compound	symmetry	system	functional	remark	low-frequency dielectric constant
BaCdH2O2F2	Pm, monoclinic	-	r²SCAN	-	10.4
KGaH4	F-43m	-	GGA-PBEsol	-	6.6
Al7PAs6	R3m, rhombohedral	-	GGA-PBEsol	-	11.4
Ra2MgCaSe4	P2/m, monoclinic	-	r²SCAN	-	19.6
Cs2TeI4	I4/mmm, tetragonal	-	r2SCAN+D4	-	6.6
MgCd4S2Se3	Imm2	-1.5% biaxial strain in the (001) plane	r²SCAN	-	8.9
Ca2Al2O5	Ima2, orthorhombic	-	r²SCAN	-	11.6
KRbNa2ZrS3Se	Cm, monoclinic	-	GGA-PBEsol	doubtful: the cells may differ in a second way, such as a distortion that only some of them made, so their differences needn't come from the stated change	5.5
Ba2SH2	I4/mmm	-	GGA-PBEsol	-	13.6
CaMg2As2O8	P-3, trigonal	-	GGA-PBEsol	-	9.9
K3RbF4	Cmmm, orthorhombic	-	r2SCAN+D4	-	5.7
Sr3AlPO3	P6_3/mmc, hexagonal	-	r²SCAN	-	32.2
MgZn4S4Se	R3m, rhombohedral	+1% isotropic strain within the (0001) plane	r²SCAN	-	8.5
Cd2Mg3ZnTe6	P1, triclinic	-	GGA-PBEsol	-	9.6
SrGaAlS4	P4/nbm, tetragonal	-	GGA-PBEsol	-	9.1
CdZn3SeTe3	R3m	-	r²SCAN	-	10.4